DFT results

trigonal lanthanum yttrium oxide LaYO3 (P3m1)
functional: PW91
calculated direct gap E_g,dir: 4.456 eV

orthorhombic hafnium oxide HfO2 (Pca2_1)
functional: LDA
remark: doubtful: it includes the strain energy of another functional's geometry
formation energy per atom: -4.04 eV atom⁻¹
experiment: HfO2 (phase not stated): formation enthalpy = -273.6 kcal/mol, or -3.955 eV/atom (298.15 K, combustion calorimetry)

InGaZnO4 (R3m), -1% biaxial strain in the (0001) plane
functional: PBE
energy difference ΔE with respect to the unstrained lattice: 2.109 meV per atom
average in-plane stress (tensile positive): -2.625 GPa

monoclinic cobalt platinum silicide CoPt3Si4 (Pm)
functional: PBE
density: 10.91 g/cm3
avg. NN distance r_NN: 2.372 Å
unit-cell edge length a: 5.447 Å
unit cell dimension b: 3.546 Å
c-axis lattice parameter: 5.961 Å
β (conventional cell): 90.42 degrees

rhombohedral C1 Hf4 N3 (R-3m), +2% uniaxial strain along [0001]
functional: PBE
calculated energy gap: 0.00 eV

orthorhombic Mg2 Pb1 Se1 Te2 (Imm2), +1% uniaxial strain along [010]
functional: PBEsol
energy difference ΔE with respect to the unstrained lattice: 0.194 meV per atom
uniaxial tensile stress (negative in compression): 0.177 GPa

hexagonal titanium indium aluminum carbide Ti4InAlC2 (P-6m2)
functional: MACE-MPA-0 (machine-learned potential)
lowest ω_opt(Γ) (< 0 if imaginary): 74.58 1/cm

CdHgSe2 (P-4m2), -4.5% biaxial strain in the (001) plane
functional: PBE
unit-cell edge length a: 4.216 Å
c-axis lattice parameter: 6.609 Å
density: 6.655 g/cm3
avg. NN distance r_NN: 2.672 Å
minimum first-shell distance around Se: 2.666 Å
maximum first-shell bond length around selenium: 2.691 Å

hexagonal Au1 B1 Si1 (P6_3/mmc)
functional: PBEsol
formation energy per atom: 0.46 eV atom⁻¹

rhombohedral ordered Ge0.75Si0.25 (R3m), -1.2% biaxial strain in the (11-20) plane
functional: PBEsol
atomic volume: 21.8 Å³ per atom

tetragonal As2 Ge1 Zn1 (P-4m2)
functional: r²SCAN
elastic Debye temperature θ_D: 327.6 K
experiment: As2 Ge1 Zn1 (I-42d): Debye temperature = 263 K (from elastic constants)

tetragonal Br2 Cs1 H2 Rb3 (I4/mmm)
functional: LDA
elastic stiffness c13: 5.21 GPa
elastic stiffness c33: 41.95 GPa
elastic stiffness c44: 5.11 GPa
polycrystalline Poisson's ratio ν (Hill average): 0.285
isotropic aggregate V_P: 2.972 km s⁻¹
transverse acoustic velocity v_T in polycrystalline form: 1.631 km s⁻¹

cubic F1 K3 Te1 (Pm-3m), -1.2% biaxial strain in the (001) plane
functional: PBEsol
hole conductivity effective mass (directional harmonic mean): 0.632 m0
energy difference ΔE with respect to the unstrained lattice: 1.607 meV per atom
average in-plane stress (tensile positive): -0.667 GPa

Ni2HgSe3 (P-3m1)
functional: PET-OMat-S (machine-learned potential)
bulk modulus: 43 GPa

Au4PbSnP4 (Amm2), -0.75% biaxial strain in the (001) plane
functional: r²SCAN
energy difference ΔE with respect to the unstrained lattice: 1.350 meV per atom
average in-plane stress (tensile positive): -1.437 GPa

trigonal O2 Se1 Sr3 (P-3m1)
functional: LAK
formation energy per atom: -2.63 eV atom⁻¹